Calculated properties

Formula & Case & Functional & Remark & Result \\
\hline
ZnEt2 adsorbed on hydroxylated β-Ga2O3(010), with 5.8 terminal OH and 5.8 bridging OH per nm² & associative (non-dissociative) adsorption at 0.73 nm⁻² & r2SCAN+rVV10 & - & net Bader charge on the adsorbate -0.02 e; vacuum level shift on adsorption 0.46 eV \\
CH4 adsorbed on bare anatase TiO2(101) & coverage 0.86 per nm², intact & r2SCAN+rVV10 & - & net Bader charge on the adsorbate 0.01 e; vacuum level shift on adsorption -0.16 eV \\
CHCCC on the (110) surface of molybdenum & - & rev-vdW-DF2 & - & net Bader charge on the adsorbate -2.11 e; work function change on adsorption (one adsorbate per 1.12 nm²) -0.07 eV; highest harmonic wavenumber of the adsorbate 2950 cm-1 \\
CO2 adsorbed on bare W(110) & coverage 0.88 per nm², intact & r2SCAN+rVV10 & at best metastable, as a reacted form is lower in r2SCAN+rVV10 & net Bader charge on the adsorbate -1.52 e; work function change on adsorption 0.20 eV \\
CH2N adsorbed on Ni-terminated δ-Ni2Si(100) (axes b < a < c) & - & rev-vdW-DF2 & - & net Bader charge on the adsorbate -0.76 e; work function change on adsorption (one adsorbate per 1.05 nm²) -0.50 eV; highest harmonic wavenumber of the adsorbate 3050 cm-1 \\
SiH3 adsorbed on Co/Si-terminated CoSi(100) precovered with 20.5 Co per nm² & 1.17 nm² cell & rev-vdW-DF2 & an adsorbed state may be short-lived & net Bader charge on the adsorbate -0.07 e; work function change on adsorption -0.06 eV; highest harmonic wavenumber of the adsorbate 2121 cm-1 \\
OH adsorbed on Si-terminated TaSi2(10-12) & - & rev-vdW-DF2 & - & net Bader charge on the adsorbate -0.79 e; work function change on adsorption (one adsorbate per 1.53 nm²) -0.32 eV; highest harmonic wavenumber of the adsorbate 3654 cm-1 \\
CCHCHC adsorbed on Ru(10-15) & - & rev-vdW-DF2 & - & net Bader charge on the adsorbate -1.11 e; work function change on adsorption (one adsorbate per 1.35 nm²) -0.23 eV; highest harmonic wavenumber of the adsorbate 3040 cm-1 \\
iPrOH adsorbed on bare monoclinic ZrO2(-111) & associative (non-dissociative) adsorption at 0.75 nm⁻² & r2SCAN+rVV10 & - & net Bader charge on the adsorbate 0.00 e; vacuum level shift on adsorption -0.49 eV \\
H$_2$S adsorption complex on O-terminated TiN(111), with the O overlayer continuing the N sublattice at 1 ML and one third of its atoms bonded to H & associative (non-dissociative) adsorption at 1.08 nm⁻² & r2SCAN+rVV10 & an idealized termination & net Bader charge on the adsorbate 0.03 e; work function change on adsorption 0.39 eV \\
NF3 adsorbed on hydroxylated wurtzite ZnO(10-10), with 3.0 terminal OH, 3.0 bridging OH and 3.0 H2O per nm² & coverage 0.75 per nm², intact & r2SCAN+rVV10 & at best metastable, as a reacted form is lower in r2SCAN+rVV10 & net Bader charge on the adsorbate -0.02 e; vacuum level shift on adsorption 0.03 eV \\
HNMe2 adsorbed on amorphous Si3N4 with 4.3 NH2 and 4.3 NH per nm² & associative (non-dissociative) adsorption at 0.86 nm⁻² & r2SCAN+rVV10 & one small patch, and a learned potential made the glass; the surface is metastable, as it has a lower form & net Bader charge on the adsorbate -0.01 e; vacuum level shift on adsorption -0.29 eV \\
SiI$_3$ adsorbate on a tetragonal MoSi$_2$(112) slab with Si termination and a pre-existing Si adlayer of 7.3 atoms/nm² & surface cell area 1.24 nm² & rev-vdW-DF2 & the surface itself rearranges; the layer rearranges into a lower form than its reference; the search may have missed a lower arrangement of the layer & net Bader charge on the adsorbate -0.27 e; work function change on adsorption 0.13 eV; highest harmonic wavenumber of the adsorbate 372 cm-1 \\
HBr adsorption on fluorinated rutile-phase SnO$_2$(110) (4.7 F_t and 4.7 F_br per nm²) & associative (non-dissociative) adsorption at 0.78 nm⁻² & r2SCAN+rVV10 & - & net Bader charge on the adsorbate 0.07 e; vacuum level shift on adsorption -0.07 eV \\
HCl adsorbate on hydroxylated monoclinic HfO$_2$($\bar{1}$11) with surface densities of 2.3 nm⁻² terminal OH, 2.3 nm⁻² bridging OH and 2.3 nm⁻² H$_2$O & associative (non-dissociative) adsorption at 0.76 nm⁻² & r2SCAN+rVV10 & at best metastable, as a reacted form is lower in r2SCAN+rVV10 & net Bader charge on the adsorbate -0.04 e; vacuum level shift on adsorption 0.17 eV \\
Ti(N(CH3)2)Cp adsorbed on Si-terminated TiSi(210) (axes b < c < a) & - & rev-vdW-DF2 & - & net Bader charge on the adsorbate 0.18 e; work function change on adsorption (one adsorbate per 0.97 nm²) -0.94 eV; highest harmonic wavenumber of the adsorbate 3154 cm-1 \\
EtOH adsorbed on amorphous Al2O3 with 7.2 F per nm² & associative (non-dissociative) adsorption at 0.90 nm⁻² & r2SCAN+rVV10 & one small patch, and a learned potential made the glass; the surface is metastable, as it has a lower form & net Bader charge on the adsorbate 0.04 e; vacuum level shift on adsorption -1.05 eV \\
butanal adsorbed on diamond(100)-(2×1), with one H on each dimer atom & coverage 0.99 per nm², intact & r2SCAN+rVV10 & - & net Bader charge on the adsorbate -0.02 e; vacuum level shift on adsorption -0.17 eV \\
NH3 adsorbed on AlN(10-10), with one F on each top Al and one H on each top N & coverage 1.08 per nm², intact & r2SCAN+rVV10 & - & net Bader charge on the adsorbate 0.06 e; vacuum level shift on adsorption -0.70 eV \\
HfBr$_4$ on OH/H-terminated Si(100)-(2×1), one of each per dimer, with the OH groups all on one side of the dimer row & associative (non-dissociative) adsorption at 0.85 nm⁻² & r2SCAN+rVV10 & - & net Bader charge on the adsorbate -0.03 e; vacuum level shift on adsorption 0.88 eV \\
HF on a GaN(10$\bar{1}$0) slab terminated by one NH$_2$ per top Ga atom and one H per top N atom & associative (non-dissociative) adsorption at 1.01 nm⁻² & r2SCAN+rVV10 & at best metastable, as a reacted form is lower in r2SCAN+rVV10 & net Bader charge on the adsorbate -0.13 e; vacuum level shift on adsorption 0.53 eV \\
octafluorocyclobutane adsorbed on bare Rh(111) & associative (non-dissociative) adsorption at 1.01 nm⁻² & r2SCAN+rVV10 & - & net Bader charge on the adsorbate -0.08 e; work function change on adsorption -0.25 eV \\
BHOC(CF$_3$)(CHC(CF$_3$)(O))/Cu(111) & - & rev-vdW-DF2 & - & net Bader charge on the adsorbate -1.01 e; work function change on adsorption (one adsorbate per 1.41 nm²) 0.31 eV; highest harmonic wavenumber of the adsorbate 3086 cm-1 \\
OH adsorbed on Si-terminated CoSi2(111) & - & rev-vdW-DF2 & - & net Bader charge on the adsorbate -0.79 e; work function change on adsorption (one adsorbate per 1.12 nm²) -0.08 eV; highest harmonic wavenumber of the adsorbate 3675 cm-1 \\
MeSH adsorbed on bare NiAl(110) & associative (non-dissociative) adsorption at 1.08 nm⁻² & r2SCAN+rVV10 & - & net Bader charge on the adsorbate 0.05 e; work function change on adsorption -0.94 eV \\
P(OEt)3 adsorbed on α-cristobalite SiO2(101) with 4.9 single silanols per nm² & associative (non-dissociative) adsorption at 0.61 nm⁻² & r2SCAN+rVV10 & - & net Bader charge on the adsorbate 0.06 e; vacuum level shift on adsorption -0.69 eV \\
atomic H adsorbed on hydroxylated tetragonal SrTiO3(001), SrO-ended, with 3.3 OH that bridge two Sr and 3.3 lattice OH per nm² & coverage of 0.83 × 10¹⁴ cm⁻² & r2SCAN+rVV10 & the program warned about an electronic state; a self-trapped state could be lower; the gap nearly closes, so it's sensitive to the cell and method; the real surface's reconstruction is left out; the surface is metastable, as it has a lower form & net Bader charge on the adsorbate 0.59 e; vacuum level shift on adsorption -0.08 eV; magnitude of the adsorbate's Hirshfeld spin moment 0.00 μB \\
InMe3 on the adsorbate-free Ni(111) surface & associative (non-dissociative) adsorption at 1.20 nm⁻² & r2SCAN+rVV10 & at best metastable, as a reacted form is lower in r2SCAN+rVV10 & net Bader charge on the adsorbate 0.02 e; work function change on adsorption -0.85 eV; magnitude of the adsorbate's Hirshfeld spin moment 0.01 μB \\
SiF2CH3 adsorbed on Si-terminated tetragonal WSi2(112) & - & rev-vdW-DF2 & - & net Bader charge on the adsorbate -0.04 e; work function change on adsorption (one adsorbate per 1.24 nm²) 0.11 eV; highest harmonic wavenumber of the adsorbate 3030 cm-1 \\
CH$_3$CH(CH$_3$)NC(CH$_3$)(O)NCH(CH$_3$)CH$_3$ on the (0001) surface of cobalt & - & rev-vdW-DF2 & - & net Bader charge on the adsorbate -1.31 e; work function change on adsorption (one adsorbate per 1.33 nm²) -1.16 eV; highest harmonic wavenumber of the adsorbate 3073 cm-1 \\
Ti(N(CH3)2)2Cp adsorbed on Si-terminated C49-TiSi2(021) (axes a < c < b) & - & rev-vdW-DF2 & some starts fell apart, so it may be short-lived & net Bader charge on the adsorbate -0.49 e; work function change on adsorption (one adsorbate per 1.9 nm²) -0.99 eV; highest harmonic wavenumber of the adsorbate 3165 cm-1 \\
CH$_2$CCC adsorbed on the Ni/Si-terminated NiSi(111) surface & - & rev-vdW-DF2 & - & net Bader charge on the adsorbate -2.87 e; work function change on adsorption (one adsorbate per 1.16 nm²) -0.29 eV; highest harmonic wavenumber of the adsorbate 3111 cm-1 \\